crystal & space group & system & method & remark & result \\
\hline
an extra In atom in densified amorphous SiO2 & - & mean over cells' lowest sites & HSE06 on r2SCAN geometries & not checked against measurements; the glass is a bond-switching model & (3+/+) CTL above the VBM 1.47 eV; (+/0) CTL above the VBM 6.10 eV \\
hydroxylated monoclinic HfO2(-111) with 2.3 terminal OH, 2.3 bridging OH and 2.3 H2O per nm² & - & reaction O-H* + SiH2(NEt2)2 → O-SiH2(NEt2)* + HNEt2 (first ligand exchange), A = 1.31 nm² per surface cell & rev-vdW-DF2//r2SCAN+rVV10 & not checked against measurements & adsorption energy prior to reaction, negative for binding -0.89 eV; ΔE_rxn from the separated reactants to the separated products, at the most favourable site found -1.00 eV \\
Ge(111), with one H on each top Ge atom & - & etch step (*Ge)GeCl3 + HF(g) + H2O(g) → *GeH + GeCl3F(g) + H2O(g) (HF breaking the last Ge-Ge back bond, with H2O as the proton's relay), 1.25 nm² cell & r2SCAN+rVV10 & - & lower limit for the imaginary reaction-coordinate frequency of the activated complex 976 cm⁻¹ \\
zinc blende boron monophosphide & - & titanium interstitial, defect conc. 1E20/cm3, q = +1, 3 unpaired e⁻, excl. free-carrier scattering & HSE06 (partly with r2SCAN force constants) + T-matrix and Boltzmann transport & the same calculation in r2SCAN missed its lab check on dopants that give free carriers; leaves out scattering by the defect's spin or reorientation & decrease in the lattice contribution to the thermal conductivity at 300 K 63 %; excess thermal resistivity at 300 K 3.2 m K/kW \\
a-In–Ga–Zn–O with cation ratio In:Ga:Zn = 1:2:1 & - & Ga atom (bonded to 4 O; 2.55 Å from the defect) at interstitial H (charge -1; as H on metal; nearest metals Zn at 1.7 Å, Ga at 1.9 Å, Zn at 2.4 Å, Ga at 2.5 Å and In at 3.4 Å) & HSE06 on r2SCAN geometries & such values missed their lab check; a learned potential made the glass; usually not the lowest form at this charge & ⁷¹Ga quadrupolar coupling constant C_Q 17.6 MHz \\
aqueous-phase scission of the germanium–oxygen bond in Ge(OH)-OGeOH (a molecular model for GeO) by HF & - & 3 extra explicit H2O, [etchant] = 1 M, associative pathway & PBE0-D3(BJ)/SMD//B3LYP-D4 & this method missed its lab check & ΔGRC relative to isolated reactants (T = 25 °C) 17.7 kJ/mol; relative Gibbs energy of intermediate 1 (adduct, 25 °C, separated reactants = 0) -31.6 kJ/mol; G(TS2, 2 H transfers) − G(separated reactants) at 25 °C -15.8 kJ/mol; free energy of intermediate 2 (an adduct) with respect to the isolated reactants at 25 °C -24.6 kJ/mol; ΔG(TS3, H transfer) vs. separated reactants at 25 °C -23.7 kJ/mol; ΔG(separated reactants → adduct IM3) at 25 °C -22.4 kJ/mol \\
silicon carbodiimide nitride & Aea2, #41 & cobalt interstitial & r2SCAN with HSE06 band edges & a lower state may be missing; less sure for a partly filled d or f shell; an unsure finite-size correction; the host's gap may be too narrow & (2+/+) CTL above the VBM 1.56 eV; (2+/+) CTL below the CBM 4.21 eV \\
diamond cubic Si & Fd-3m & Zn on Si's site next to Zn on Si's site, in its lowest form at each charge & HSE & - & lowest principal value of the force dipole tensor at defect charge q = -2, Fermi level at the top of the valence band (positive when it dilates the crystal) -4.5 eV; middle principal elastic dipole moment at charge -2, Fermi level at VBM (sign convention: positive expands the crystal) 9.0 eV; largest principal value of the elastic dipole tensor in charge state -2 with the Fermi level at the VBM (positive for lattice expansion) 9.0 eV \\
aqueous conversion of [Cu(CN)2(H2O)]⁻ (T-shaped, singlet, ligand bound by 2 C) to [Cu(CN)2]⁻ (linear, singlet, ligand bound by 2 C) & - & balanced by liquid water; ligand, in any protonation state: cyanide & r2SCAN-D4/SMD//B3LYP-D4 with no outer waters & not checked against measurements & standard Gibbs free energy change at 25 °C 0.1 kJ/mol \\
Ru(cyclo[C(CH2CH2)CHCHCHCH])* → Ru* + cyclo[C(CH2CH2)CHCHCHCH]* on Al/Ru-terminated RuAl(110) & - & - & RPBE//rev-vdW-DF2 & this method puts whole depositions too far uphill & ΔE_rxn (species adsorbed separately) 0.97 eV \\
cubic boron nitride & - & substitutional magnesium on the boron site adjacent to substitutional silicon on the boron site, charge +1, spin 1/2, about Cs symmetry, nucleus: B with 4 N at 1.53 to 1.56 Å, 1.53 Å from the atom with the most spin, mean of 2 alike & r2SCAN on HSE06 geometries & - & ¹¹B quadrupolar coupling constant CQ 0.33 MHz; spin-up minus spin-down electron count in the atom's Voronoi cell -0.004 electrons \\
amorphous oxide of Ga and Zn in the atomic ratio 2:1 & - & Zn atom (bonded to 5 O at 1.93 to 2.37 Å), pristine structure from quench run 8 & r2SCAN with semicore states & such values missed their lab check; a learned potential made the glass & C_Q(⁶⁷Zn) 33.4 MHz \\
4H-carborundum & - & substitutional titanium on the silicon site adjacent to a carbon interstitial, 4H polytype, quasi-cubic silicon site, -1 charge state, spin-1/2, approximately Cs symmetry & PBEsol on HSE06 geometries & - & sum of C atomic spin populations 0.62 electrons; sum of Si atomic spin populations 0.21 electrons; sum of Ti atomic spin populations 0.16 electrons \\
amorphous oxide of Ga and Zn in the atomic ratio 1:1 & - & Ga atom (neighbours O at 1.83, 1.83, 1.86 and 1.86 Å; nearest metal Ga at 3.05 Å; 4.16 Å from the defect) at an O vacancy with one H 3.2 Å away (charge 0; as H on metal; the missing O was bonded to 2 Ga and 1 Zn; the metals nearest to the vacant site are Ga at 1.6 Å, Zn at 1.7 Å, Zn at 2.6 Å, Ga at 3.1 Å and Ga at 3.2 Å) & LAK on r2SCAN geometries & a learned potential made the glass; this form is never the stable one in HSE06 & s contribution to the local spin moment in the PAW sphere 0.002 electrons; p-orbital spin population in the atom's PAW sphere 0.002 electrons; d spin density integrated over the atom's PAW sphere 0.001 electrons \\
isolated Ni adatom at the A-type step (square microfacet) of Rh(111) & - & - & RPBE & - & relative energy of the lower-edge step site (terrace = 0) -0.833 eV \\
reaction Ru(C2H5)Cp(CO)2* + O* → Ru(C2H5)(CO)2* + cyclo[CH(O)CHCHCHCH]* on Ru(0001) precovered with 5.0 O per nm² & - & in-plane cell area 1.59 nm² & harmonic transition-state theory on optB88-vdW//rev-vdW-DF2 & the same calculation in rev-vdW-DF2 missed its lab check on clean surfaces' barriers; the barrier may be too high, as the path starts above the reactants' lowest state; only an estimate, as no saddle converged; may be too fast, as any rise to the separated fragments isn't counted & log10 k_fwd (s⁻¹ per site, unit coverages) at 200 °C -5.7; log10 k_fwd (s⁻¹ per site, unit coverages) at 300 °C -2.2; log10 k_fwd (s⁻¹ per site, unit coverages) at 400 °C 0.2 \\